Simulation summary

With evGW@r2SCAN, we obtain for MgSnO₃ (No. 155) a computed band gap of 5.1 eV. In experiments on MgSnO3 (phase not stated), the optical gap is 3.38 eV (film, direct allowed, spray-deposited from 1:1 Mg:Sn solution, annealed at 500 C, Tauc plot).
With HSE06 hybrid DFT, we obtain for Hf2Nb5 (R-3m) an energy of formation of 0.1 eV per atom.